GaSb (F-43m) with a substitutional cadmium concentration of 1.1×10²¹ cm⁻³ (6.25% of the gallium sublattice) (periodic array of neutral dopants, at the undoped r2SCAN+rVV10 lattice, no spin-orbit coupling) was studied in DFT-r2SCAN (remark: the same calculation in HSE06 missed its lab check), where its calculated Eg(charged) − Eg(neutral) for the undoped host with as many holes in jellium equals 0.001 eV, its increase in the absorption threshold energy on adding the same number of holes to the undoped host in jellium equals 0.710 eV, its hole optical effective mass (undoped host, same hole concentration, jellium background) equals 0.350 m0 and its unscreened free-carrier plasma energy of the dopant-free host under p-type jellium doping to the same carrier concentration equals 2.08 eV.
Within DFT-r2SCAN, Cl-substituted ZnTe (F-43m, 1.56% Cl occupancy on the Te site, 2.8×10²⁰ cm⁻³) (periodic array of neutral dopants, at the undoped r2SCAN+rVV10 lattice, no spin-orbit coupling) (remark: the same calculation in HSE06 missed its lab check) is found to have a calculated energy gap change of the dopant-free host with an equal number of excess electrons in a homogeneous neutralizing background of -0.004 eV.
InGaZnO4 (R3m) containing 1.4×10²¹ cm⁻³ of Lu_Zn defects (11.1% of Zn sites) (crystal with Ga and Zn in separate layers, periodic array of neutral dopants, at the undoped r2SCAN lattice, no spin-orbit coupling) was studied in HSE06 on r²SCAN geometries (remark: this method missed its lab check), where its calculated energy gap change of the dopant-free host with an equal number of excess electrons in a homogeneous neutralizing background equals -0.130 eV, its blue shift of the absorption edge of the undoped host at the same electron concentration in jellium equals 1.257 eV, its electron optical mass in the jellium-doped pure host at equal carrier density equals 0.443 m0 and its unscreened plasma energy ħω_p of the undoped host at the same electron density in jellium equals 2.06 eV.
AlAs (F-43m) with a substitutional carbon concentration of 1.4×10²¹ cm⁻³ (6.25% of the arsenic sublattice) (periodic array of neutral dopants, at the undoped r2SCAN lattice, no spin-orbit coupling) was studied in HSE06 on r²SCAN geometries (remark: this method missed its lab check), where its calculated Eg(charged) − Eg(neutral) for the undoped host with as many holes in jellium equals 0.020 eV, its hole optical effective mass (undoped host, same hole concentration, jellium background) equals 0.554 m0 and its unscreened free-carrier plasma energy of the dopant-free host under p-type jellium doping to the same carrier concentration equals 1.84 eV.
Within TASK on r²SCAN geometries, cubic SrTiO3:F (Pm-3m) with F_O on 1.23% of O sites, 6.2×10²⁰ cm⁻³ (periodic array of neutral dopants, at the undoped r2SCAN lattice, no spin-orbit coupling) (remark: the same calculation in HSE06 missed its lab check; forms that distort the whole host were lower) is found to have a calculated energy gap change of the dopant-free host with an equal number of excess electrons in a homogeneous neutralizing background of 0.059 eV, an electron optical mass in the jellium-doped pure host at equal carrier density of 0.746 m0 and an unscreened plasma energy ħω_p of the undoped host at the same electron density in jellium of 1.07 eV.
Cd-doped InAlP2 (P-4m2, 6.25% of In sites substituted, 6.8×10²⁰ cm⁻³) (ordered alloy, periodic array of neutral dopants, at the undoped r2SCAN lattice, no spin-orbit coupling) was studied in DFT-r2SCAN (remark: the same calculation in HSE06 missed its lab check), where its calculated Eg(charged) − Eg(neutral) for the undoped host with as many holes in jellium equals 0.028 eV, its hole optical effective mass (undoped host, same hole concentration, jellium background) equals 0.666 m0 and its unscreened free-carrier plasma energy of the dopant-free host under p-type jellium doping to the same carrier concentration equals 1.19 eV.
Within HSE06 on r²SCAN geometries, ZnTe (F-43m) with a substitutional sodium concentration of 1.1×10²¹ cm⁻³ (6.25% of the zinc sublattice) (periodic array of neutral dopants, at the undoped r2SCAN+rVV10 lattice, no spin-orbit coupling) (remark: this method missed its lab check) is found to have a calculated Eg(charged) − Eg(neutral) for the undoped host with as many holes in jellium of -0.010 eV, an increase in the absorption threshold energy on adding the same number of holes to the undoped host in jellium of 0.460 eV, a hole optical effective mass (undoped host, same hole concentration, jellium background) of 0.533 m0 and an unscreened free-carrier plasma energy of the dopant-free host under p-type jellium doping to the same carrier concentration of 1.70 eV.
BAs (F-43m) with Be on 3.12% of the B sites (1.1×10²¹ cm⁻³) (periodic array of neutral dopants, at the undoped r2SCAN lattice, no spin-orbit coupling) was studied in HSE06 on r²SCAN geometries (remark: this method missed its lab check), where its calculated Eg(charged) − Eg(neutral) for the undoped host with as many holes in jellium equals -0.014 eV, its hole optical effective mass (undoped host, same hole concentration, jellium background) equals 0.350 m0 and its unscreened free-carrier plasma energy of the dopant-free host under p-type jellium doping to the same carrier concentration equals 2.12 eV.
Zn2SnO4 (P4122) with Cl at 3.1×10²¹ cm⁻³ on 6.25% of O sites (periodic array of neutral dopants, site beside 3 Zn and 1 Sn, at the undoped r2SCAN lattice, no spin-orbit coupling) was studied in TASK on r²SCAN geometries (remark: the same calculation in HSE06 missed its lab check), where its calculated energy gap change of the dopant-free host with an equal number of excess electrons in a homogeneous neutralizing background equals -0.104 eV, its blue shift of the absorption edge of the undoped host at the same electron concentration in jellium equals 1.738 eV, its electron optical mass in the jellium-doped pure host at equal carrier density equals 0.605 m0 and its unscreened plasma energy ħω_p of the undoped host at the same electron density in jellium equals 2.65 eV.
Zn2SnO4 (P4122) with Ti on 6.25% of the Zn sites (1.5×10²¹ cm⁻³) (periodic array of neutral dopants, site beside 6 O, at the undoped r2SCAN lattice, site symmetry 2, no spin-orbit coupling) was studied in HSE06 on r²SCAN geometries (remark: this method missed its lab check), where its calculated energy gap change of the dopant-free host with an equal number of excess electrons in a homogeneous neutralizing background equals -0.165 eV, its blue shift of the absorption edge of the undoped host at the same electron concentration in jellium equals 1.274 eV, its electron optical mass in the jellium-doped pure host at equal carrier density equals 0.440 m0 and its unscreened plasma energy ħω_p of the undoped host at the same electron density in jellium equals 2.20 eV.
Within r²SCAN on r²SCAN+rVV10 geometries, γ-polytype InSe (R3m) where Si occupies 3.12% of the In sites, dopant density 5.3 × 10²⁰ cm⁻³ (bulk layered crystal, periodic array of neutral dopants, site beside 3 Se and 1 In (in its layer's upper half, along z), at the undoped r2SCAN+rVV10 lattice, site symmetry 3m, no spin-orbit coupling) (remark: the same calculation in HSE06 missed its lab check; another form is close in energy, and other methods may prefer it) is found to have a calculated energy gap change of the dopant-free host with an equal number of excess electrons in a homogeneous neutralizing background of -0.005 eV.
anatase TiO2 (I41/amd) containing 1.8×10²¹ cm⁻³ substitutional Ta on Ti sites (6.25% site fraction) (periodic array of neutral dopants, at the undoped r2SCAN lattice, no spin-orbit coupling) was studied in LAK on r²SCAN geometries (remark: the same calculation in HSE06 missed its lab check), where its calculated energy gap change of the dopant-free host with an equal number of excess electrons in a homogeneous neutralizing background equals 0.086 eV, its electron optical mass in the jellium-doped pure host at equal carrier density equals 1.14 m0 and its unscreened plasma energy ħω_p of the undoped host at the same electron density in jellium equals 1.49 eV.